formula	space group	case	method	remark	result	measured
S4 Sn1 Zr1	No. 164	-	DFT-LDA	-	theoretical minimum direct band gap 1.475 eV	-
NaNbO3	Pm-3m	on the lattice of NaWO3	DFT (PBEsol)	-	theoretical band gap 1.8 eV	unstrained NaNbO3 (cubic, Pm-3m): optical gap = 3.29 eV (powder, polymerised gel synthesis, UV-visible absorption)
Ge1 Si5	No. 119	-	DFT (PBEsol)	-	formation enthalpy 0.0 eV/atom	-
tetragonal La-4310	-	+1.5% uniaxial strain along [001], other dimensions held	DFT (PBEsol)	doubtful	net magnetic moment μ 0.0 μB per atom	-